DFT results

DFT (r2SCAN) run on Ba2CaB6O12 in R-3, neutral Ca vacancy, Ca-rich finished: formation energy = 11.90 eV
hybrid DFT (HSE06) run on bonaccordite (Ni2FeO2(BO3)), (111) surface, terminated by FeO (out of FeO2B), with O, OB (out of FeO2B) and Ni2O4 beneath, from the bulk band edges finished: ionization potential = 6.28 eV
r²SCAN with HSE06 band edges run on Bi1 Rh1 S1 in P213, substitutional P impurity at the S site (PS), in the growth that favours it most finished: formation energy with Fermi level at valence band top (charge 0) = 1.47 eV, formation energy with Fermi level at valence band top (charge -1) = 1.47 eV
hybrid DFT (HSE06) run on garnet Y3Al5O12, W_i migration, charge state +2, unpaired electrons: 2 finished: migration barrier (in all three dimensions) = 1.20 eV
DFT (r2SCAN) run on 3C-carborundum, interstitial vanadium diffusion, charge state 0, unpaired electrons: 5 (remark: In r2SCAN, at the highest saddle, a mostly filled level lies 0.13 eV above the host's conduction edge, so with that method's gap the defect may not hold this charge there; If the spin changes on the way, to 3 unpaired electrons, the barrier in r2SCAN could be as low as 2.88 eV; If the spin changes on the way, to 3 unpaired electrons, the barrier in HSE06 could be as low as 2.90 eV; If the spin changes on the way, to 1 unpaired electrons, the barrier in r2SCAN in the smaller cell could be as low as 3.09 eV) finished: migration barrier (in all three dimensions) = 3.48 eV
hybrid DFT (HSE06) run on O13 P4 Y2 in C2221, (110) surface, terminated by O (out of YPO2), with O, YPO (out of YPO2) and O beneath, from the bulk band edges finished: ionization potential = 9.45 eV
r²SCAN+rVV10 run on MgMnIn4Se8 in R3m, (10-11) surface, ending in In over 4 Se finished: work function = 5.70 eV
DFT (r2SCAN) run on La3SbO3 in C2/m, (10-2) surface, ending in 2 O over LaO, from the bulk band edges finished: ionization potential = 3.00 eV
DFT (r2SCAN) run on hafnium zirconate (HfZrO4) in Pc, substitutional F impurity at the O site next to H in an interstitial position (F_O–H_i), an ordered alloy finished: transition level above valence band (+2/0) = 2.99 eV, transition level above valence band (0/-2) = 4.25 eV
DFT (r2SCAN) run on C1 Ga6 Ta10 in P-31m, (0001) surface, terminated by 2 Ta, with Ta3Ga3 beneath finished: work function = 3.33 eV
hybrid DFT (HSE06) run on CuAlTeSe in I212121, (110) surface, ending in CuAlSe2 over CuAlTe2, from the bulk band edges finished: ionization potential = 5.69 eV
DFT (r2SCAN) run on Y5Ru2 in C2/c, (001) surface, ending in Ru over Y finished: outer atoms move out from slab middle (Ru) = -0.28 Å
DFT (r2SCAN) run on RuSi2 in Cmce, (001) surface, ending in half a plane of Si over 2 Ru, from the bulk band edges finished: ionization potential = 4.31 eV
r²SCAN+rVV10 run on Sb3 Sc1 Sr3 in P21/c, (010) surface, Sb-terminated, with Sr, a half layer of Sr, a half layer of Sr and ScSb2 beneath finished: outer atoms move out from slab middle (Sb) = 0.07 Å
r²SCAN+U run on Fe2 Ge1 O5 in P-1, (011) surface, O-terminated, with O and Fe beneath finished: moment within spheres of topmost atoms (Fe) = 3.78 μB
DFT (r2SCAN) run on Cr1 La2 N4 in Pnma, (101) surface, terminated by 2 N, with La beneath, from the bulk band edges finished: ionization potential = 4.04 eV
r²SCAN+rVV10 with HSE06 band edges run on MgHg2S3 in Imm2, interstitial S, in the growth that favours it most finished: formation energy with Fermi level at valence band top (charge +4) = 0.20 eV, formation energy with Fermi level at valence band top (charge +3) = 0.07 eV, formation energy with Fermi level at valence band top (charge +2) = 0.08 eV, formation energy with Fermi level at valence band top (charge +1) = 0.76 eV, formation energy with Fermi level at valence band top (charge 0) = 1.11 eV
hybrid DFT (HSE06) run on bixbyite diindium trioxide in Ia-3, substitutional F impurity at the O site next to F in an interstitial position (F_O–F_i) (remark: F_i can rearrange into a lower defect) finished: binding energy (positive if they attract) (Fermi level at mid-gap) = 0.87 eV, binding energy (positive if they attract) (Fermi level at the conduction band's bottom) = 0.87 eV, binding energy (positive if they attract) (between neutral defects) = 2.48 eV
DFT (r2SCAN) run on La6 Ni2 Pd1 in Immm finished: formation energy = -0.32 eV/atom
r²SCAN+rVV10 with HSE06 band edges run on diantimony trisulfide (Sb2S3) in C2/m, substitutional P impurity at the S site (PS), site 4i at 0.29 0 0.37 (remark: further charges may be stable) finished: transition level above valence band (+1/-1) = 0.42 eV, transition level below conduction band (+1/-1) = 1.19 eV
r²SCAN+U run on La2NiScO6 in P21/c, (10-1) surface, ending in O over O and O finished: tensile surface stress averaged over directions = 2.8 N/m
DFT (r2SCAN) run on B1 Ir6 Zr2 in Fm-3m finished: formation energy = -0.89 eV/atom
DFT (r2SCAN) run on cubic scandium sesquioxide in Ia-3, substitutional F impurity at the O site next to a substitutional Mg impurity at the Sc site (FO–MgSc) finished: binding energy (positive if they attract) (F_O(+1) + Mg_Sc(-1) → F_O–Mg_Sc(0)) = 0.50 eV
DFT (r2SCAN) run on hexagonal BaVSe3, (20-21) surface, terminated by Se (out of BaSe3), with BaSe (out of BaSe3) and V beneath finished: work function = 4.35 eV
DFT (r2SCAN) run on sodium aluminum dioxide (NaAlO2) in Pna21, (010) surface, O-terminated, with NaAl beneath finished: outer atoms move out from slab middle (O) = -0.05 Å
DFT (r2SCAN) run on γ-YPS, (010) surface, O-terminated, with O and Y beneath finished: filled surface states above valence top = 0.52 eV, empty surface states below conduction bottom = 0.29 eV, tensile surface stress averaged over directions = 1.5 N/m
DFT (r2SCAN) run on LaSiBO5 stillwellite in P31, neutral missing O atom (VO), site 3a at 0.55 0.4 0.67, O-rich finished: formation energy = 5.91 eV
r²SCAN with HSE06 band edges run on LiTaO3 in Pnma, interstitial H, in the growth that favours it most finished: formation energy with Fermi level at valence band top (charge +1) = -1.95 eV, formation energy with Fermi level at valence band top (charge -1) = 5.54 eV
CCSD(T) embedded in RPA+ run on bixbyite yttrium sesquioxide, Al_i migration, charge state +1 (remark: this method missed its lab check) finished: migration barrier (in all three dimensions) = 0.90 eV
hybrid DFT (HSE06) run on zinc-blende ZnSe, H_i migration, charge state -1 finished: migration barrier (in all three dimensions) = 1.08 eV
r²SCAN with HSE06 band edges run on Ba2 O6 Sr1 W1 in C2/m, substitutional La impurity at the Ba site (LaBa) (remark: further charges may be stable) finished: transition level above valence band (+1/0) = 3.68 eV, transition level below conduction band (+1/0) = 0.62 eV
hybrid DFT (HSE06) run on Al1 Bi1 S3 in P21/c, (10-2) surface, S-terminated, with Bi beneath, from the bulk band edges finished: ionization potential = 6.04 eV